Relaxed structures from a DFT study of these cases:
- a 2-atom Sb cluster on bare RuO2(110)
- a single Sb adatom on bare RuO2(110)
- a 3-atom Sb cluster on bare RuO2(110)
- a 4-atom Sb cluster on bare RuO2(110)
- a 5-atom Sb cluster on bare RuO2(110)
- a 6-atom Sb cluster on bare RuO2(110)

They can include metastable forms and reference structures, such as a clean host or a free molecule. Learned potentials proposed many of the starting structures, and made any amorphous part.

A slab (O72Ru36Sb2, net moment 9 μB), relaxed in r2SCAN+rVV10 with the first 36 atoms held:
110
Lattice="11.253 0 0 -4.1649 10.4539 0 0 0 27.3" pbc="T T F"
O 0 0 2
O 8.684 1.742 2
O 6.114 3.484 2
O 3.544 5.227 2
O 0.975 6.969 2
O -1.595 8.711 2
O 2.367 0.725 3.229
Ru 4.342 0.871 3.229
Ru 9.968 0.871 3.229
O 6.316 1.017 3.229
O -0.202 2.467 3.229
Ru 1.772 2.613 3.229
Ru 7.399 2.613 3.229
O 3.747 2.759 3.229
O 8.481 4.21 3.229
Ru -0.797 4.356 3.229
Ru 4.829 4.356 3.229
O 1.177 4.502 3.229
O 5.912 5.952 3.229
Ru 2.259 6.098 3.229
Ru 7.886 6.098 3.229
O -1.393 6.244 3.229
O 3.342 7.694 3.229
Ru -0.31 7.84 3.229
Ru 5.316 7.84 3.229
O 7.291 7.986 3.229
O 0.772 9.437 3.229
Ru -2.88 9.582 3.229
Ru 2.747 9.582 3.229
O 4.721 9.728 3.229
O 0 0 4.457
O 8.684 1.742 4.457
O 6.114 3.484 4.457
O 3.544 5.227 4.457
O 0.975 6.969 4.457
O -1.595 8.711 4.457
O 4.352 0.888 5.101
O 1.779 2.625 5.101
O -0.79 4.366 5.101
O 7.893 6.108 5.101
O 5.325 7.851 5.101
O 2.758 9.596 5.101
Ru 5.641 0.02 6.336
Ru 3.081 1.746 6.334
Ru 0.492 3.489 6.325
Ru -2.077 5.234 6.327
Ru 6.603 6.975 6.325
Ru 4.027 8.735 6.334
Ru 0.014 0.007 6.415
O 1.988 0.152 6.365
O 6.717 1.609 6.387
Ru 8.693 1.754 6.413
O -0.585 1.893 6.37
O 4.144 3.352 6.398
Ru 6.121 3.498 6.413
O 8.096 3.641 6.369
O 1.571 5.092 6.396
Ru 3.546 5.243 6.416
O 5.519 5.385 6.371
O -0.994 6.831 6.39
Ru 0.98 6.985 6.422
O 2.95 7.13 6.365
O 7.693 8.57 6.396
Ru -1.582 8.722 6.421
O 0.389 8.871 6.358
O 5.124 10.317 6.398
O 4.321 0.842 7.563
O 1.765 2.598 7.561
O -0.803 4.352 7.572
O 7.884 6.091 7.572
O 5.305 7.828 7.561
O 2.726 9.552 7.563
O 0.06 0.021 8.349
O 8.722 1.779 8.334
O 6.134 3.537 8.334
O -1.552 8.742 8.349
O 3.541 5.292 8.351
O 0.988 7.02 8.35
O 6.328 1.036 9.398
Ru 1.765 2.63 9.414
Ru -0.8 4.37 9.422
Ru 7.899 6.101 9.423
Ru 5.334 7.839 9.414
Ru 4.349 0.889 9.537
Ru 7.399 2.616 9.542
O 3.716 2.788 9.503
Ru 2.764 9.596 9.543
O 4.76 9.711 9.509
Ru 10.008 0.849 9.6
O -0.208 2.49 9.647
Ru 4.792 4.383 9.599
O 1.151 4.5 9.595
O -1.397 6.239 9.615
O 7.298 7.963 9.595
O 2.394 0.766 9.709
O 8.486 4.217 9.684
O 5.932 5.955 9.654
Ru 2.247 6.131 9.695
O 3.372 7.734 9.717
Ru -0.289 7.869 9.695
O 0.803 9.48 9.725
Ru -2.841 9.584 9.685
O 3.484 5.221 10.769
O 0.965 6.981 10.831
O -1.578 8.705 10.825
O 7.106 10.406 10.76
O 8.575 1.585 10.868
O 6.01 3.328 10.867
Sb 7.536 0.221 11.973
Sb 5.129 1.861 11.97

A slab (O72Ru36Sb2, net moment 6.8 μB), relaxed in RPBE with the first 36 atoms held:
110
Lattice="11.253 0 0 -4.1649 10.4539 0 0 0 27.3" pbc="T T F"
O 0 0 2
O 8.684 1.742 2
O 6.114 3.484 2
O 3.544 5.227 2
O 0.975 6.969 2
O -1.595 8.711 2
O 2.367 0.725 3.229
Ru 4.342 0.871 3.229
Ru 9.968 0.871 3.229
O 6.316 1.017 3.229
O -0.202 2.467 3.229
Ru 1.772 2.613 3.229
Ru 7.399 2.613 3.229
O 3.747 2.759 3.229
O 8.481 4.21 3.229
Ru -0.797 4.356 3.229
Ru 4.829 4.356 3.229
O 1.177 4.502 3.229
O 5.912 5.952 3.229
Ru 2.259 6.098 3.229
Ru 7.886 6.098 3.229
O -1.393 6.244 3.229
O 3.342 7.694 3.229
Ru -0.31 7.84 3.229
Ru 5.316 7.84 3.229
O 7.291 7.986 3.229
O 0.772 9.437 3.229
Ru -2.88 9.582 3.229
Ru 2.747 9.582 3.229
O 4.721 9.728 3.229
O 0 0 4.457
O 8.684 1.742 4.457
O 6.114 3.484 4.457
O 3.544 5.227 4.457
O 0.975 6.969 4.457
O -1.595 8.711 4.457
O 4.352 0.888 5.145
O 1.779 2.626 5.147
O -0.789 4.367 5.146
O 7.894 6.109 5.146
O 5.325 7.852 5.147
O 2.759 9.598 5.147
Ru 5.635 0.013 6.402
O 1.982 0.146 6.424
O 6.717 1.608 6.45
Ru 3.079 1.741 6.398
O -0.594 1.889 6.429
Ru 0.493 3.49 6.39
O 8.091 3.634 6.424
Ru -2.077 5.233 6.393
O 5.52 5.376 6.424
Ru 6.604 6.976 6.389
O 2.947 7.12 6.428
Ru 4.024 8.732 6.4
O 0.384 8.863 6.421
Ru 0.012 0.009 6.473
Ru 8.689 1.752 6.469
O 4.15 3.353 6.457
Ru 6.119 3.494 6.461
O 1.58 5.098 6.464
Ru 3.551 5.24 6.475
O -0.99 6.837 6.456
Ru 0.98 6.983 6.48
O 7.696 8.58 6.46
Ru -1.584 8.721 6.477
O 5.123 10.324 6.462
O 1.768 2.601 7.645
O 5.307 7.83 7.647
O 4.324 0.839 7.654
O -0.806 4.352 7.661
O 7.886 6.088 7.66
O 2.721 9.556 7.654
O 0.059 0.041 8.446
O 8.718 1.784 8.436
O 6.136 3.532 8.421
O 3.569 5.293 8.45
O 1.001 7.027 8.446
O -1.55 8.757 8.443
Ru 1.771 2.641 9.54
Ru 5.347 7.846 9.543
O 6.334 1.044 9.581
O 3.725 2.783 9.635
Ru -0.791 4.386 9.554
Ru 7.913 6.113 9.551
O 4.756 9.716 9.629
Ru 4.36 0.904 9.695
Ru 9.996 0.867 9.732
Ru 7.396 2.632 9.695
Ru 4.826 4.37 9.747
O 1.166 4.507 9.678
O -1.388 6.249 9.719
O 7.303 7.975 9.688
Ru 2.773 9.61 9.693
O 2.4 0.787 9.83
O -0.201 2.512 9.771
O 8.496 4.229 9.799
O 5.958 5.967 9.779
Ru 2.265 6.135 9.786
O 3.389 7.746 9.828
Ru -0.283 7.885 9.83
Ru -2.839 9.597 9.798
O 0.816 9.499 9.884
O 3.534 5.212 10.861
O 0.972 6.976 10.942
O 7.089 10.433 10.867
O 8.573 1.603 11.047
O -1.587 8.713 10.962
O 6.02 3.337 11.081
Sb 7.542 0.201 12.192
Sb 5.094 1.833 12.196

A slab (O72Ru36Sb3, net moment 2.2 μB), relaxed in PBEsol with the first 36 atoms held:
111
Lattice="11.253 0 0 -4.1649 10.4539 0 0 0 27.3" pbc="T T F"
O 0 0 2
O 8.684 1.742 2
O 6.114 3.484 2
O 3.544 5.227 2
O 0.975 6.969 2
O -1.595 8.711 2
O 2.367 0.725 3.229
Ru 4.342 0.871 3.229
Ru 9.968 0.871 3.229
O 6.316 1.017 3.229
O -0.202 2.467 3.229
Ru 1.772 2.613 3.229
Ru 7.399 2.613 3.229
O 3.747 2.759 3.229
O 8.481 4.21 3.229
Ru -0.797 4.356 3.229
Ru 4.829 4.356 3.229
O 1.177 4.502 3.229
O 5.912 5.952 3.229
Ru 2.259 6.098 3.229
Ru 7.886 6.098 3.229
O -1.393 6.244 3.229
O 3.342 7.694 3.229
Ru -0.31 7.84 3.229
Ru 5.316 7.84 3.229
O 7.291 7.986 3.229
O 0.772 9.437 3.229
Ru -2.88 9.582 3.229
Ru 2.747 9.582 3.229
O 4.721 9.728 3.229
O 0 0 4.457
O 8.684 1.742 4.457
O 6.114 3.484 4.457
O 3.544 5.227 4.457
O 0.975 6.969 4.457
O -1.595 8.711 4.457
O 4.351 0.871 5.113
O 1.776 2.616 5.108
O -0.796 4.359 5.108
O 7.884 6.105 5.113
O 5.313 7.851 5.123
O 2.756 9.586 5.125
Ru 3.059 1.741 6.313
Ru 0.491 3.488 6.319
Ru 9.169 5.228 6.314
Ru 6.592 6.985 6.334
Ru 1.48 10.452 6.339
Ru 0.005 0.003 6.387
O 1.975 0.137 6.367
O 6.721 1.608 6.384
Ru 8.688 1.746 6.386
O -0.596 1.882 6.364
O 4.149 3.348 6.367
Ru 6.116 3.492 6.392
O 8.084 3.625 6.363
O 1.576 5.095 6.373
Ru 3.546 5.23 6.384
O 5.511 5.374 6.368
O -0.992 6.833 6.372
Ru 0.979 6.976 6.384
O 2.948 7.113 6.37
O 7.693 8.579 6.382
Ru -1.585 8.712 6.393
Ru 4.033 8.717 6.354
O 0.386 8.853 6.365
O 5.121 10.316 6.383
O 4.341 0.867 7.528
O 1.767 2.613 7.536
O -0.797 4.347 7.534
O 7.884 6.095 7.533
O 5.306 7.827 7.569
O 2.74 9.584 7.591
O 0.033 0.009 8.311
O 8.693 1.778 8.308
O 6.114 3.537 8.319
O 3.57 5.209 8.305
O 0.98 6.991 8.301
O -1.552 8.729 8.332
Ru 4.335 0.907 9.391
Ru 1.774 2.612 9.409
Ru -0.799 4.352 9.401
Ru 7.936 6.103 9.403
Ru 9.981 0.878 9.509
O 6.28 1.066 9.521
O 1.145 4.458 9.505
Ru 2.224 6.008 9.515
O 7.341 7.965 9.505
O 4.741 9.749 9.469
O 2.377 0.756 9.58
O -0.186 2.476 9.563
Ru 7.383 2.648 9.552
O 3.728 2.768 9.559
O 8.508 4.228 9.568
Ru 4.844 4.4 9.61
O 5.98 6.008 9.639
O -1.356 6.232 9.561
O 3.357 7.672 9.615
Ru -0.268 7.872 9.595
Ru 5.383 7.865 9.552
O 0.783 9.513 9.611
Ru -2.847 9.571 9.568
Ru 2.757 9.652 9.601
O 6.123 3.517 10.666
O 3.55 5.252 10.713
O -1.572 8.714 10.656
O 8.643 1.675 10.819
O 7.004 10.333 10.828
O 1.059 7.042 10.897
Sb 2.799 7.845 11.631
Sb 7.769 0.296 12.028
Sb 5.961 8.975 11.989

A slab (O72Ru36Sb3, net moment 2.2 μB), relaxed in PBEsol with the first 36 atoms held:
111
Lattice="11.253 0 0 -4.1649 10.4539 0 0 0 27.3" pbc="T T F"
O 0 0 2
O 8.684 1.742 2
O 6.114 3.484 2
O 3.544 5.227 2
O 0.975 6.969 2
O -1.595 8.711 2
O 2.367 0.725 3.229
Ru 4.342 0.871 3.229
Ru 9.968 0.871 3.229
O 6.316 1.017 3.229
O -0.202 2.467 3.229
Ru 1.772 2.613 3.229
Ru 7.399 2.613 3.229
O 3.747 2.759 3.229
O 8.481 4.21 3.229
Ru -0.797 4.356 3.229
Ru 4.829 4.356 3.229
O 1.177 4.502 3.229
O 5.912 5.952 3.229
Ru 2.259 6.098 3.229
Ru 7.886 6.098 3.229
O -1.393 6.244 3.229
O 3.342 7.694 3.229
Ru -0.31 7.84 3.229
Ru 5.316 7.84 3.229
O 7.291 7.986 3.229
O 0.772 9.437 3.229
Ru -2.88 9.582 3.229
Ru 2.747 9.582 3.229
O 4.721 9.728 3.229
O 0 0 4.457
O 8.684 1.742 4.457
O 6.114 3.484 4.457
O 3.544 5.227 4.457
O 0.975 6.969 4.457
O -1.595 8.711 4.457
O 4.341 0.871 5.11
O 1.772 2.616 5.113
O -0.795 4.366 5.121
O 7.894 6.103 5.121
O 5.319 7.841 5.113
O 2.747 9.582 5.11
Ru 5.629 0.003 6.322
Ru 3.054 1.74 6.316
Ru 0.482 3.5 6.333
Ru -2.079 5.23 6.345
Ru 6.618 6.969 6.333
Ru 4.03 8.708 6.316
Ru -0.004 0.009 6.399
O 1.965 0.14 6.374
O 6.716 1.607 6.367
Ru 8.688 1.745 6.375
O -0.602 1.891 6.366
O 4.144 3.347 6.361
Ru 6.115 3.49 6.375
O 8.086 3.627 6.363
O 1.58 5.094 6.386
Ru 3.554 5.226 6.399
O 5.524 5.367 6.365
O -0.993 6.832 6.382
Ru 0.978 6.971 6.392
O 2.948 7.104 6.374
O 7.692 8.579 6.386
Ru -1.594 8.715 6.392
O 0.375 8.851 6.371
O 5.12 10.315 6.362
O 4.345 0.865 7.54
O 1.771 2.61 7.534
O 5.314 7.838 7.534
O 2.74 9.583 7.54
O -0.799 4.345 7.566
O 7.877 6.092 7.566
O -0.014 0.05 8.343
O 8.71 1.724 8.285
O 6.087 3.503 8.285
O 3.596 5.232 8.343
O 1.006 6.976 8.318
O -1.6 8.743 8.318
Ru 4.334 0.864 9.41
Ru 1.822 2.613 9.404
Ru 5.298 7.886 9.404
Ru 2.743 9.573 9.41
O 6.282 0.966 9.502
Ru 7.338 2.524 9.458
O 8.468 4.191 9.52
O 1.227 4.473 9.521
O -1.382 6.259 9.461
Ru -0.31 7.841 9.518
O 7.246 8.022 9.521
O 2.389 0.736 9.586
Ru 9.977 0.937 9.616
O -0.135 2.521 9.619
O 3.786 2.743 9.594
Ru -0.741 4.378 9.557
Ru 4.888 4.388 9.616
O 5.936 6.034 9.619
Ru 2.294 6.078 9.573
Ru 7.886 6.159 9.557
O 3.345 7.718 9.587
O 0.777 9.443 9.572
Ru -2.91 9.607 9.573
O 4.692 9.759 9.594
O -0.002 0.038 10.664
O 3.581 5.238 10.664
O 8.674 1.929 10.837
O 6.292 3.545 10.837
O 0.89 6.848 10.828
O -1.676 8.588 10.828
Sb 8.313 3.962 11.596
Sb -0.127 5.487 11.993
Sb -2.564 7.139 11.994

A slab (O72Ru36Sb3, net moment 3.1 μB), relaxed in PBEsol with the first 36 atoms held:
111
Lattice="11.253 0 0 -4.1649 10.4539 0 0 0 27.3" pbc="T T F"
O 0 0 2
O 8.684 1.742 2
O 6.114 3.484 2
O 3.544 5.227 2
O 0.975 6.969 2
O -1.595 8.711 2
O 2.367 0.725 3.229
Ru 4.342 0.871 3.229
Ru 9.968 0.871 3.229
O 6.316 1.017 3.229
O -0.202 2.467 3.229
Ru 1.772 2.613 3.229
Ru 7.399 2.613 3.229
O 3.747 2.759 3.229
O 8.481 4.21 3.229
Ru -0.797 4.356 3.229
Ru 4.829 4.356 3.229
O 1.177 4.502 3.229
O 5.912 5.952 3.229
Ru 2.259 6.098 3.229
Ru 7.886 6.098 3.229
O -1.393 6.244 3.229
O 3.342 7.694 3.229
Ru -0.31 7.84 3.229
Ru 5.316 7.84 3.229
O 7.291 7.986 3.229
O 0.772 9.437 3.229
Ru -2.88 9.582 3.229
Ru 2.747 9.582 3.229
O 4.721 9.728 3.229
O 0 0 4.457
O 8.684 1.742 4.457
O 6.114 3.484 4.457
O 3.544 5.227 4.457
O 0.975 6.969 4.457
O -1.595 8.711 4.457
O 4.34 0.865 5.107
O 1.769 2.611 5.107
O -0.804 4.354 5.113
O 7.874 6.095 5.122
O 5.315 7.828 5.123
O 2.748 9.572 5.112
Ru 3.054 1.736 6.318
Ru 0.485 3.485 6.313
Ru 9.152 5.228 6.331
Ru 6.596 6.963 6.35
Ru 4.038 8.693 6.335
Ru 1.462 10.451 6.311
O 1.962 0.134 6.372
O 6.717 1.597 6.366
Ru 8.685 1.731 6.399
O -0.603 1.876 6.371
O 4.144 3.34 6.364
Ru 6.113 3.477 6.39
O 8.079 3.616 6.383
O 1.572 5.086 6.364
Ru 3.543 5.219 6.392
O 5.513 5.361 6.384
O -1.006 6.83 6.367
Ru 0.967 6.963 6.395
O 2.942 7.096 6.385
O 7.682 8.566 6.368
Ru -1.6 8.708 6.387
O 0.372 8.843 6.367
O 5.12 10.301 6.363
Ru 7.082 10.446 6.384
O 4.337 0.873 7.533
O 1.78 2.614 7.531
O -0.797 4.356 7.53
O 2.748 9.582 7.525
O 7.894 6.108 7.566
O 5.309 7.842 7.585
O 8.684 1.689 8.336
O 6.118 3.444 8.311
O 3.513 5.201 8.313
O 0.923 6.945 8.32
O -1.575 8.693 8.306
O 7.064 10.439 8.296
Ru 4.339 0.863 9.407
Ru 1.773 2.61 9.4
Ru -0.788 4.303 9.401
Ru 2.708 9.569 9.388
O 2.393 0.765 9.5
O 8.517 4.165 9.505
Ru 4.827 4.332 9.51
O 5.897 5.919 9.466
Ru 7.884 6.02 9.549
O 3.278 7.704 9.515
Ru -2.818 9.65 9.515
Ru 9.957 0.811 9.601
O 6.287 0.989 9.578
O -0.178 2.433 9.563
Ru 7.419 2.58 9.571
O 3.741 2.735 9.56
O 1.165 4.465 9.564
Ru 2.215 6.097 9.55
O -1.423 6.153 9.637
Ru -0.353 7.804 9.613
Ru 5.251 7.798 9.591
O 7.311 7.977 9.597
O 0.754 9.446 9.56
O 4.651 9.681 9.61
O 8.687 1.709 10.651
O 0.937 6.944 10.666
O -1.627 8.689 10.715
O 6.195 3.601 10.83
O 3.591 5.286 10.81
O 7.048 10.334 10.904
Sb 6.983 8.401 11.621
Sb 7.064 5.073 11.991
Sb 4.545 6.609 12.021

A slab (O72Ru36Sb3, net moment 2.5 μB), relaxed in PBEsol with the first 36 atoms held:
111
Lattice="11.253 0 0 -4.1649 10.4539 0 0 0 27.3" pbc="T T F"
O 0 0 2
O 8.684 1.742 2
O 6.114 3.484 2
O 3.544 5.227 2
O 0.975 6.969 2
O -1.595 8.711 2
O 2.367 0.725 3.229
Ru 4.342 0.871 3.229
Ru 9.968 0.871 3.229
O 6.316 1.017 3.229
O -0.202 2.467 3.229
Ru 1.772 2.613 3.229
Ru 7.399 2.613 3.229
O 3.747 2.759 3.229
O 8.481 4.21 3.229
Ru -0.797 4.356 3.229
Ru 4.829 4.356 3.229
O 1.177 4.502 3.229
O 5.912 5.952 3.229
Ru 2.259 6.098 3.229
Ru 7.886 6.098 3.229
O -1.393 6.244 3.229
O 3.342 7.694 3.229
Ru -0.31 7.84 3.229
Ru 5.316 7.84 3.229
O 7.291 7.986 3.229
O 0.772 9.437 3.229
Ru -2.88 9.582 3.229
Ru 2.747 9.582 3.229
O 4.721 9.728 3.229
O 0 0 4.457
O 8.684 1.742 4.457
O 6.114 3.484 4.457
O 3.544 5.227 4.457
O 0.975 6.969 4.457
O -1.595 8.711 4.457
O 4.34 0.871 5.108
O 1.772 2.617 5.113
O -0.795 4.366 5.119
O 7.895 6.104 5.119
O 5.32 7.842 5.113
O 2.747 9.581 5.108
Ru 5.629 0.003 6.32
Ru 3.054 1.74 6.314
Ru 0.482 3.5 6.33
Ru -2.079 5.231 6.341
Ru 6.618 6.97 6.33
Ru 4.03 8.708 6.315
Ru -0.003 0.009 6.402
O 1.965 0.141 6.374
O 6.717 1.608 6.366
Ru 8.688 1.745 6.379
O -0.603 1.891 6.362
O 4.144 3.348 6.363
Ru 6.115 3.49 6.378
O 8.087 3.628 6.365
O 1.579 5.095 6.386
Ru 3.554 5.227 6.402
O 5.525 5.366 6.363
O -0.993 6.833 6.386
Ru 0.978 6.972 6.396
O 2.948 7.104 6.374
O 7.693 8.579 6.386
Ru -1.594 8.715 6.396
O 0.375 8.851 6.372
O 5.121 10.316 6.363
O 4.345 0.864 7.537
O 1.771 2.611 7.531
O 5.315 7.838 7.531
O 2.739 9.583 7.537
O -0.798 4.347 7.561
O 7.878 6.094 7.561
O -0.013 0.05 8.345
O 8.711 1.727 8.286
O 6.09 3.505 8.286
O 3.596 5.232 8.345
O 1.007 6.977 8.319
O -1.599 8.745 8.319
Ru 4.339 0.866 9.408
Ru 1.821 2.617 9.401
Ru 5.303 7.887 9.401
Ru 2.743 9.578 9.408
O 6.286 0.972 9.497
Ru 7.341 2.528 9.461
O 8.471 4.195 9.519
O 1.229 4.477 9.514
O -1.38 6.262 9.457
Ru -0.308 7.843 9.52
O 7.249 8.026 9.514
O 2.391 0.743 9.582
Ru 9.976 0.939 9.618
O -0.133 2.523 9.619
O 3.785 2.743 9.59
Ru -0.738 4.381 9.551
Ru 4.89 4.388 9.618
O 5.938 6.037 9.62
Ru 2.297 6.082 9.574
Ru 7.888 6.162 9.551
O 3.35 7.723 9.581
O 0.778 9.445 9.568
Ru -2.908 9.611 9.574
O 4.692 9.758 9.591
O -0.002 0.042 10.662
O 3.584 5.24 10.663
O 8.68 1.929 10.836
O 6.289 3.551 10.836
O 0.892 6.849 10.828
O -1.676 8.59 10.828
Sb 8.318 3.968 11.593
Sb -0.126 5.489 11.993
Sb -2.563 7.141 11.994

A slab (O72Ru36Sb3, net moment 5 μB), relaxed in PBEsol with the first 36 atoms held:
111
Lattice="11.253 0 0 -4.1649 10.4539 0 0 0 27.3" pbc="T T F"
O 0 0 2
O 8.684 1.742 2
O 6.114 3.484 2
O 3.544 5.227 2
O 0.975 6.969 2
O -1.595 8.711 2
O 2.367 0.725 3.229
Ru 4.342 0.871 3.229
Ru 9.968 0.871 3.229
O 6.316 1.017 3.229
O -0.202 2.467 3.229
Ru 1.772 2.613 3.229
Ru 7.399 2.613 3.229
O 3.747 2.759 3.229
O 8.481 4.21 3.229
Ru -0.797 4.356 3.229
Ru 4.829 4.356 3.229
O 1.177 4.502 3.229
O 5.912 5.952 3.229
Ru 2.259 6.098 3.229
Ru 7.886 6.098 3.229
O -1.393 6.244 3.229
O 3.342 7.694 3.229
Ru -0.31 7.84 3.229
Ru 5.316 7.84 3.229
O 7.291 7.986 3.229
O 0.772 9.437 3.229
Ru -2.88 9.582 3.229
Ru 2.747 9.582 3.229
O 4.721 9.728 3.229
O 0 0 4.457
O 8.684 1.742 4.457
O 6.114 3.484 4.457
O 3.544 5.227 4.457
O 0.975 6.969 4.457
O -1.595 8.711 4.457
O 4.336 0.859 5.11
O 1.764 2.603 5.113
O -0.804 4.344 5.113
O 7.877 6.088 5.11
O 5.309 7.832 5.109
O 2.742 9.573 5.108
Ru 3.047 1.739 6.318
Ru 0.484 3.479 6.325
Ru 9.171 5.216 6.318
Ru 6.595 6.966 6.314
Ru 4.027 8.705 6.318
Ru 1.461 10.446 6.314
O 1.962 0.13 6.39
O 6.711 1.597 6.358
Ru 8.679 1.735 6.396
O -0.604 1.875 6.385
O 4.138 3.341 6.354
Ru 6.105 3.475 6.397
O 8.078 3.613 6.39
O 1.571 5.083 6.357
Ru 3.537 5.219 6.398
O 5.506 5.354 6.386
O -0.997 6.823 6.354
Ru 0.97 6.96 6.398
O 2.937 7.098 6.383
O 7.684 8.568 6.358
Ru -1.6 8.7 6.397
O 0.367 8.839 6.386
O 5.114 10.309 6.36
Ru 7.083 10.447 6.396
O 4.348 0.872 7.522
O 1.791 2.628 7.535
O -0.79 4.378 7.535
O 7.885 6.103 7.522
O 5.311 7.841 7.538
O 2.749 9.578 7.538
O 8.636 1.696 8.319
O 6.048 3.44 8.324
O 3.508 5.182 8.319
O 0.947 6.919 8.319
O -1.611 8.633 8.324
O 7.063 10.392 8.319
Ru 4.331 0.824 9.387
O -0.237 2.415 9.357
Ru 7.846 6.07 9.387
Ru 5.279 7.806 9.402
Ru 2.729 9.536 9.402
O 2.377 0.682 9.453
Ru 9.947 0.839 9.54
Ru 1.732 2.558 9.466
O 8.438 4.203 9.453
Ru -0.834 4.298 9.466
O 5.894 5.946 9.528
O 3.326 7.671 9.549
O 0.773 9.418 9.528
O 6.297 0.953 9.582
Ru 7.36 2.593 9.57
O 3.706 2.675 9.608
Ru 4.782 4.312 9.617
O 1.124 4.423 9.614
Ru 2.216 6.034 9.624
O -1.455 6.175 9.608
Ru -0.333 7.781 9.617
O 7.239 7.944 9.582
Ru -2.884 9.539 9.569
O 4.693 9.687 9.599
O 6.107 3.489 10.668
O 3.52 5.195 10.712
O 0.954 6.934 10.712
O -1.588 8.706 10.668
O 0.082 0.112 10.83
O 8.757 1.859 10.83
Sb 1.011 1.623 11.97
Sb 9.817 3.282 11.97
Sb -0.594 1.889 14.158

A slab (O72Ru36Sb3, net moment 9.5 μB), relaxed in r2SCAN+rVV10 with the first 36 atoms held:
111
Lattice="11.253 0 0 -4.1649 10.4539 0 0 0 27.3" pbc="T T F"
O 0 0 2
O 8.684 1.742 2
O 6.114 3.484 2
O 3.544 5.227 2
O 0.975 6.969 2
O -1.595 8.711 2
O 2.367 0.725 3.229
Ru 4.342 0.871 3.229
Ru 9.968 0.871 3.229
O 6.316 1.017 3.229
O -0.202 2.467 3.229
Ru 1.772 2.613 3.229
Ru 7.399 2.613 3.229
O 3.747 2.759 3.229
O 8.481 4.21 3.229
Ru -0.797 4.356 3.229
Ru 4.829 4.356 3.229
O 1.177 4.502 3.229
O 5.912 5.952 3.229
Ru 2.259 6.098 3.229
Ru 7.886 6.098 3.229
O -1.393 6.244 3.229
O 3.342 7.694 3.229
Ru -0.31 7.84 3.229
Ru 5.316 7.84 3.229
O 7.291 7.986 3.229
O 0.772 9.437 3.229
Ru -2.88 9.582 3.229
Ru 2.747 9.582 3.229
O 4.721 9.728 3.229
O 0 0 4.457
O 8.684 1.742 4.457
O 6.114 3.484 4.457
O 3.544 5.227 4.457
O 0.975 6.969 4.457
O -1.595 8.711 4.457
O 4.342 0.867 5.099
O 1.766 2.608 5.1
O -0.808 4.35 5.105
O 7.87 6.096 5.114
O 5.316 7.83 5.117
O 2.754 9.571 5.104
Ru 3.054 1.736 6.327
Ru 0.483 3.486 6.324
Ru 9.144 5.229 6.346
Ru 1.466 10.449 6.318
O 1.975 0.14 6.385
O 6.712 1.588 6.374
Ru 8.685 1.731 6.412
O -0.595 1.885 6.389
O 4.134 3.331 6.369
Ru 6.11 3.475 6.405
O 8.083 3.622 6.396
O 1.563 5.079 6.371
Ru 3.54 5.219 6.413
O 5.514 5.368 6.397
O -1.011 6.816 6.362
Ru 0.965 6.965 6.409
Ru 6.592 6.964 6.374
O 2.945 7.109 6.399
O 7.681 8.556 6.377
Ru -1.596 8.702 6.4
Ru 4.05 8.69 6.357
O 0.381 8.855 6.368
O 5.118 10.296 6.38
Ru 7.087 10.445 6.414
O 4.344 0.872 7.566
O 1.778 2.618 7.564
O -0.798 4.364 7.565
O 7.897 6.119 7.603
O 5.318 7.848 7.63
O 2.754 9.585 7.557
O 6.099 3.437 8.322
O 3.51 5.189 8.335
O 0.91 6.956 8.335
O -1.577 8.675 8.318
O 7.082 10.428 8.33
O 8.679 1.691 8.363
Ru 4.346 0.854 9.419
Ru 1.77 2.613 9.418
Ru -0.798 4.304 9.421
Ru 2.715 9.569 9.411
O 2.387 0.752 9.542
O 8.5 4.154 9.526
Ru 4.826 4.332 9.531
O 5.898 5.917 9.482
O 3.268 7.698 9.547
Ru -2.785 9.619 9.53
Ru 9.943 0.822 9.629
O -0.182 2.431 9.623
Ru 7.407 2.578 9.619
O 1.166 4.475 9.613
Ru 7.877 6.008 9.586
Ru 2.19 6.105 9.572
O 0.756 9.435 9.623
O 6.293 0.995 9.654
O 3.743 2.732 9.652
O -1.419 6.16 9.736
Ru -0.333 7.799 9.729
Ru 5.249 7.797 9.664
O 7.33 7.965 9.737
O 4.654 9.694 9.651
O 8.69 1.728 10.732
O 3.58 5.279 10.845
O 0.93 6.984 10.822
O -1.556 8.716 10.821
O 6.187 3.595 10.892
O 7.065 10.333 10.918
Sb 6.866 8.484 11.69
Sb 7.052 5.038 12.055
Sb 4.505 6.571 12.069
